DFT results

ordered Hf0.5Zr0.5N [Fdd2]; LDA (remark: doubtful: it includes the strain energy of another functional's geometry); energy relative to the ordered P-6m2 structure 1.029 meV per atom
HfAl [P4/mmm]; GGA-PBE (remark: doubtful: it includes the strain energy of another functional's geometry); energy relative to the ordered P-6m2 structure -155.1 meV per atom